Calculated properties

r2SCAN+rVV10 predicts that the etch reaction Ni(s) + 2 HCl(g) + PMe3(g) → NiCl2(PMe3)(g) + H2(g) of bulk-phase Ni in Fm-3m (remark: a structure isn't fully relaxed; another spin state is close in energy) has an overall reaction energy, normalised to the number of atoms removed of -0.63 eV.
PBEsol ΔSCF on r2SCAN geometries predicts that the Sc–Cd complex (Sc(Ga)–Cd(Ga)) in gallium(III) nitride (charge -1, atom: N with 2 Ga at 1.88 to 1.89 Å, 1 Sc at 2.01 Å and 1 Cd at 2.18 Å, 2.0 Å from the defect) (remark: such values missed their lab check) has a ΔBE(N 1s) vs. defect-free bulk of -1.26 eV.
RPBE predicts that titanium monoaluminide in P4/mmm, #123 (L1₀ structure, shear on the (001) plane in the [100] direction, all other stress components relaxed) (remark: past the first instability in r2SCAN) has a Cauchy shear stress at 21% shear strain of 14.8 GPa and a Cauchy shear stress at 22.8% shear strain of 14.6 GPa.
LAK on r2SCAN geometries predicts that an O atom (neighbours Ga at 1.86 Å (which has 4 O), Ga at 1.87 Å (3 O), Zn at 2.00 Å (4 O); 3.33 Å from the defect) at an O vacancy holding one H (charge 0; as H on metal; the missing O was bonded to 1 Ga and 2 Zn; nearest metals Zn at 1.7 Å, Ga at 1.8 Å, Zn at 2.1 Å, Zn at 3.1 Å and Zn at 3.2 Å) in amorphous In-Ga-Zn oxide (In:Ga:Zn = 1:1:4) (remark: a learned potential made the glass; it may ionize in a larger cell; this form is never the stable one in HSE06) has a s-orbital spin population in the atom's PAW sphere of 0.007 electrons and a p-orbital spin population in the atom's PAW sphere of 0.064 electrons.
PBE0-D3(BJ)/SMD//B3LYP-D4 gives Si–C bond breaking by HF2⁻ ions in aqueous solution for SiF3–C6H5, a cluster model of an unexposed or plasma-treated low-k dielectric film (associative attack at 1 molar etchant, with 3 more water molecules included explicitly) (remark: this method missed its lab check; the change with temperature is unreliable) a log10 of the pseudo-first-order Eyring rate constant per bond in s⁻¹ at 80 °C and 1 mol/L etchant of -1.0.
rev-vdW-DF2 + harmonic transition-state theory gives outward migration of atomic fluorine at the aluminum-terminated (110) surface of Al3Ti (1.4 F atoms/nm², from the lowest-energy site at a depth of 2.15–5 Å to the lowest-energy site within 2.15 Å below the surface) (remark: not checked against measurements; almost no barrier, so only a formal rate) a log10 of the rate coefficient in 1/s at 200 °C of 12.6, a log10 of the rate coefficient in 1/s at 300 °C of 12.7 and a log10 of the rate coefficient in 1/s at 400 °C of 12.7.
rev-vdW-DF2 gives the surface reaction Si3H8* → SiH3SiH2SiH2* + H* over IrSi(011), Si-terminated, axes b < a < c, with a preadsorbed Cl density of 8.9 per nm² (lateral cell area: 1.57 nm²) (remark: the saddle has no imaginary mode on a rigid slab; DFT didn't follow the whole path) a transition-state Si–H bond length for the bond being broken of 1.57 Å, a net charge on the adsorbate at the saddle point (Bader partitioning) of 0.19 e and a zero-point vibrational energy correction to the forward reaction barrier of 0.01 eV.
B2GP-PLYP-D3(BJ)//ωB97X-D3(BJ) gives the gas-phase dissociation YCl3(PMe3) → YCl3 + PMe3 (remark: not checked against measurements) a 0 K bond dissociation energy of 1.62 eV.
HSE06 on r2SCAN+rVV10 geometries gives wurtzite AlN with In on 16.7% of the cation sites and Gd on 16.7% of the cation sites (stress-free, one quasi-random Al32In8Gd8N48 cell, uniform polarization reversal through the layered hexagonal structure) (remark: 4f levels left out) a computed bandgap energy (at the transition state) of 2.63 eV.
ωB97M-V/SMD//B3LYP-D4 with 12 explicit outer waters gives Au(C2H8N2)(OH)(H2O)²⁺ (aq) (square planar, singlet, ligand bound by 2 amine N; ligand, in any protonation state: ethylenediamine) a total IAO charge on the outer water molecules of 0.40 e.
r2SCAN+rVV10 gives GaN, layered hexagonal, buckling suppressed by constraint, cation-site dopants Mg (8.33%) and Hf (8.33%) (-2% biaxial strain relative to the wurtzite phase's (0001) plane, one Ga40Mg4Hf4N48 SQS cell) an ECN(N) of 3.1 and a mean bond distance of N to its bonded neighbours of 1.846 Å.
rev-vdW-DF2 predicts that a bilayer of GaSe-type GaInTe2 (Te-In-Ga-Te from the bottom) on GaSe-type GaInTe2 (Te-Ga-In-Te from the bottom) in AbbA CbbC stacking (site order: bottom to top, uppercase = anion) (remark: not checked against measurements) has an absolute VBM position (referenced to the vacuum above) of -5.120 eV and a conduction-band minimum (CBM) measured from the upper-surface vacuum level of -4.347 eV.
a mean-field microkinetic model on rev-vdW-DF2 (worse than guessing on published processes) predicts that Pt growth on Pt(111) by thermal ALD, half-cycle A: PtF6, half-cycle B: Si2H6 (doses: 10 Pa for 2 s then 100 Pa for 10 s, with 5 s purges) (remark: this model missed its lab check; some by-products' volatility is assumed; saturation is unsure, as dense layers rebuild the surface; by-products leave only because the model's crowding weakens their binding; self-limited growth; the outcome rests on a by-product's vapour pressure, which is very unsure) has a net Pt growth per cycle at 100 °C of 4.5 atoms/nm².
r2SCAN with semicore states gives an O atom (bonded to 2 In and 1 Ga at 1.92 to 2.17 Å) in a-InGaZnO (In:Ga:Zn = 3:1:1) (sample 5, generated by quenching, no defect introduced) (remark: such values missed their lab check; a learned potential made the glass) a C_Q(¹⁷O) of 5.99 MHz.
optB88-vdW//rev-vdW-DF2 predicts that Hf(NH3)F(a) → Hf(NH2)F(a) + H(a) on HfN(100)-Hf/N (remark: this method puts whole depositions too far uphill) has a reaction energy for separately adsorbed reactants and products of -1.93 eV.
RPBE on r2SCAN geometries gives amorphous Ta39Al14N47 with one Ta atom replaced by Zr (site-averaged) (remark: not checked against measurements; a learned potential made the glass) a formation energy of the substitutional atom, bulk Zr and Ta references of -0.95 eV.
rev-vdW-DF2 predicts that the reaction CCCHC(O)CO* → CCCHC(C)O* + O* on Rh(100) (remark: this method missed its lab check) has a forward activation barrier from the adsorbed reactant of 1.10 eV.
r2SCAN+rVV10 gives the band of the umbrella of CH3 bonded to Si (3 modes per cell) at the reacting site after the step SiMe3(NMe2) → SiMe3* + NMe2* on clean Ge(100)-p(2×2) with buckled dimers (A_cell = 1.3 nm²) (remark: the product may have lower forms) a harmonic frequency ω of the band's lowest-frequency mode of 1246 cm-1 and a maximum harmonic wavenumber among the band's modes of 1269 cm-1.
harmonic transition-state theory on RPBE//rev-vdW-DF2 predicts that the reaction Mo((CH3)3CN)2Cl2* → Mo((CH3)3CN)Cl2* + (CH3)3CN* on Mo(110) precovered with 2.3 (CH3)3CN per nm² (1.75 nm² cell) (remark: it may split as it lands; the barrier may be too high, as the path starts above the reactants' lowest state; may be too fast, as any rise to the separated fragments isn't counted; the reactant is unbound in this method, so this means little) has a log10 of the forward rate constant in s⁻¹ at 200 °C of -9.1, a log10 of the forward rate constant in s⁻¹ at 300 °C of -5.4 and a log10 of the forward rate constant in s⁻¹ at 400 °C of -2.8.
HSE06 predicts that the vacancy–Ga complex (V(As)–Ga(As)) in gallium(III) arsenide (charge +2, spin 1/2, about Cs symmetry, nucleus: Ga with 1 Ga at 2.45 Å and 3 As at 2.47 to 2.50 Å, 2.45 Å from the atom with the most spin) (remark: probably depends on the cell's size; the isotropic part lacks core polarization) has a principal value of A(⁶⁹Ga) closest to zero of -42.8 MHz, an intermediate-magnitude principal value of the ⁶⁹Ga hyperfine tensor of -44.5 MHz and a largest-magnitude principal value of the ⁶⁹Ga hyperfine tensor of -45.1 MHz.
LAK on r2SCAN geometries predicts that As-substituted InGaZnO4 (R3m, 11.1% of the Ga sublattice, 1.4×10²¹ cm⁻³) (Ga and Zn on separate crystal planes, periodically arranged neutral dopants, cell fixed to the undoped r2SCAN one, site point group m, spin-orbit interaction omitted) (remark: not checked against measurements; another form is close in energy, and other methods may prefer it) has a doped-to-undoped conduction band velocity ratio at the filling level for one electron per dopant, corrected for supercell band folding of 0.91, a Bloch character of the unfolded conduction band at the filling level for one electron per dopant atom of 81 %, an As character of the CB (at EF for 1 e⁻ per dopant) of 3.1 % and a fraction of the conduction band on the replaced host atom prior to doping, at the filling level for one electron per dopant of 1.9 %.
transition-state theory on r2SCAN+rVV10 predicts that a single Pb atom adsorbed on Ru(0001) with a monolayer of H in the fcc hollow sites (remark: this method missed its lab check on barriers; the prefactor is assumed, and may be tenfold off; only a scale, as the barrier is under 3 kT) has a per-path rate constant for hopping in the lowest-barrier direction at 25 °C of 7.3e+11 s⁻¹, a per-path rate constant for hopping in the lowest-barrier direction at 100 °C of 1.4e+12 s⁻¹, a per-path rate constant for hopping in the lowest-barrier direction at 250 °C of 3.2e+12 s⁻¹ and a per-path rate constant for hopping in the lowest-barrier direction at 400 °C of 5.4e+12 s⁻¹.
PBEsol on r2SCAN+rVV10 geometries gives TiO2:Y,Li (rutile, 1 Y_Ti + 1 Li_i in 16 f.u.) (stress-free P1 cell, most stable atomic arrangement found, axes from the ideal rutile unit cell (a ≤ b)) (remark: not checked against measurements; the rutile cell can't hold a distortion that may lower it) an average BEC of O along a of -2.88 e, a site-averaged b-axis Born effective charge of oxygen of -2.93 e, a mean cc component of the Born effective charge tensor of O of -3.56 e, an average BEC of Li along a of 1.14 e, a site-averaged b-axis Born effective charge of lithium of 1.15 e and a mean cc component of the Born effective charge tensor of Li of 1.03 e.
ωB97M-V/SMD//B3LYP-D4 predicts that the aqueous cleavage of the Si-O bond of Si(OH)3-OZr(OH)3 (a cluster model of a silicate of Zr) by water (helped by H3PO4) (3 further explicit waters, etchant at 1 mol/L, associative path) (remark: this method missed its lab check; the metal has fewer neighbors than in many solids, so may react far more easily than its film; the metal may hold too few waters; forms with a further bridge, which can be much lower, were left out) has a ΔΔG‡_solv (continuum model, 25 °C) of -14.9 kJ/mol, a ΔZPE‡ at 25 °C of 0.2 kJ/mol, a ΔH‡_thermal (25 °C, excl. ZPE) of -3.3 kJ/mol and a −TΔS contribution to ΔG‡ at 25 °C of 7.0 kJ/mol.